* bare TiN(100), MoCl5 adsorbed on a full inhibitor layer of iodoethane (bound by EtI → C2H5* + I*; 1.7 per nm²), less one molecule per cell,, 1.78 nm² cell: optB88-vdW//r²SCAN+rVV10 (remark: not checked against measurements; its electronic state is in doubt; the inhibitors move aside, over an unknown barrier) adsorption energy for molecular (undissociated) adsorption, negative if favourable -5.67 eV
* bare W(110) surface, reaction Ru(EtCp)2 → Ru(EtCp)* + EtCp* (Ru(EtCp)2 = bis(ethylcyclopentadienyl)ruthenium) at a full inhibitor layer of butanethiol (bound by BuSH → C4H9S* + ½ H2; 6.1 per nm²), in-plane cell area 1.48 nm²: r²SCAN+rVV10 (remark: not checked against measurements; from a constrained structure, not a true saddle; the inhibitors move aside, over an unknown barrier) energy of the transition state with respect to the separated reactants 9.99 eV, activation barrier from the adsorbed state 10.45 eV, inhibitor-induced shift in transition-state energy (inhibited minus uninhibited surface, each at its best site) 13.41 eV
* bare Ru(0001), tetrakis(dimethylamido)hafnium adsorbed on a full inhibitor layer of 1,3-diisopropylimidazol-2-ylidene (bound by IiPr → C9H15N2* + ½ H2; 1.9 per nm²), less one molecule per cell,, 1.57 nm² cell: optB88-vdW//r²SCAN+rVV10 (remark: not checked against measurements; it binds more strongly between the inhibitors) adsorption energy for molecular (undissociated) adsorption, negative if favourable -1.32 eV
* methylated amorphous SiO2 (a model of SiOCH), with 2.8 Si-CH3 and 1.4 OH per nm², reaction O-H* + Si(NCO)4 → O-Si(NCO)3* + HNCO, 1.45 nm² cell, gas at 10 Pa: transition-state theory on rev-vdW-DF2//r²SCAN+rVV10 (remark: this method missed its lab check on sticking probabilities; one patch of a glass that a learned potential made; the slab may have a lower form) Arrhenius activation energy of the surface reaction starting from the adsorbed state at 250 °C 1.20 eV, log10 of the forward rate constant from the adsorbed state (s⁻¹) at 250 °C 1.2, log10 of the reverse rate constant in s⁻¹ at 250 °C -4.0, log10 of the fraction of impinging molecules that react at 250 °C -12.6